DFT results

According to DFT-LDA, ZrAg2MgSe4 (space group I-42m, #121) has an effective mass of electrons of 1.02 mₑ.
According to PET-OMat-S+D3(BJ) (machine-learned potential), ZnCu2Cl4 (space group P-42m, #111) has a VRH shear modulus G of 10.77 GPa, a VRH-averaged elastic modulus E of 29.10 GPa, a C11 of 40.56 GPa, a C12 of 26.34 GPa, a C13 of 29.59 GPa and a C33 of 40.46 GPa.
At the MACE-MPA-0 (machine-learned potential) level, PbCaS2 (space group R-3m) shows a formation energy of -1.33 eV per atom.
At the DFT-LDA level, Zr2ScAl (space group P4mm, #99) shows an average DOS within approximately ±0.2 eV of the Fermi level of 0.940 states/eV per atom and an average Fermi velocity of 2.974 10⁵ m/s.
According to HISS, Na4Au2PBi (space group Amm2, #38) has a compression modulus of 29 GPa.
At the EV93 level, MgS (space group R3m, #160) shows a calculated energy gap of 4.35 eV.
According to r²SCAN, Sb2CrO2S3 (space group I4/mmm) has an average DOS within approximately ±0.2 eV of the Fermi level of 0.441 states/eV per atom, a spin polarization around the Fermi energy of 17.12 % and a maximum atom-resolved spin moment of 2.936 μ_B.
At the r²SCAN level, GaCdSbTe (space group R3m, #160) (+2.25% biaxial strain parallel to (0001)) shows a mean atomic volume of 32.9 Å^3/atom.
According to PET-OMat-S (machine-learned potential), SnSi2Ge3 (space group I-4m2, #119) has a compression modulus of 60 GPa.
At the GGA-PBEsol level, CoCd4 (space group I4/m, #87) (+0.75% biaxial strain parallel to (001)) shows an a-axis lattice constant of 7.806 Å, a unit-cell parameter c of 2.987 Å, a theoretical density of 9.280 g/cm³, a mean nearest-neighbour distance of 2.648 Å, a minimum distance from Cd to its nearest neighbors of 2.648 Å and a longest Cd bond length in the first coordination shell of 2.648 Å.
According to GGA-PBEsol, HfSnGe2 (space group P3m1, #156) has a mean atomic volume of 28.1 Å^3/atom.
At the DFT-LDA level, Co3Cr (space group Pm-3m, #221) shows a mean atomic volume of 9.8 Å^3/atom.
According to GGA-PBEsol, Ag2AlAsS4 (space group P1) (+2.4% biaxial strain in the (001) plane) has a longest S bond length in the first coordination shell of 2.686 Å and an εzz (z normal to the (001) plane) of -2.672 %.
At the BLYP+U level, PuCl3 (space group P6_3/m, #176) (under biaxial strain of +4.5% in the (0001) plane, other dimensions fixed) shows a maximum atom-resolved spin moment of 5.124 μ_B.
According to GGA-PBEsol, AlCu2Co2 (space group I4/mmm, #139) (remark: without LO-TO splitting) has a highest Γ-point phonon frequency of 331 1/cm.
At the rVV10 level, B19 PtV (+4.5% axial strain in the [001] direction) shows an average DOS within approximately ±0.2 eV of the Fermi level of 1.137 states/eV per atom, an average Fermi velocity of 2.868 10⁵ m/s, an energy relative to the unstrained structure of 23.98 meV atom⁻¹ and a σ_uniaxial (tensile > 0) of 11.42 GPa.
According to DFT-LDA, Al3Ga3TeSe2S3 (space group P31m, #157) (+2% biaxial strain parallel to (0001)) has a mean atomic volume of 23.8 Å^3/atom.
At the MACE-MPA-0+D3(BJ) (machine-learned potential) level, AgIn2S3I (space group Cm) shows a formation energy of -0.57 eV per atom.
At the r²SCAN level, HfTiMnAu (space group P4mm) (on the lattice of HfTiMnNi) shows a lowest zone-center optical phonon frequency (negative if imaginary) of 124.3 1/cm.
According to GGA-PBEsol, Ga7P5As2 (space group R3m, #160) has a formation energy of -0.38 eV per atom.
According to PET-OMat-S (machine-learned potential), CdSc2Mg (space group P4/mmm, #123) has a compression modulus of 56 GPa.
According to r²SCAN, Sn3Co2Si (space group Pn-3m, #224) has a formation energy of 0.07 eV per atom.
At the HSE level, HgCu2GeS2Se2 (space group Fmm2, #42) (lattice fixed to that of Cu2HgSnS2Se2) shows a calculated energy gap of 0.77 eV.
According to PET-OMAD-S (machine-learned potential), Si2S3O (space group C2) (+3% biaxial strain in the (010) plane, other dimensions held) (remark: without LO-TO splitting) has a highest Γ-point phonon frequency of 930 1/cm.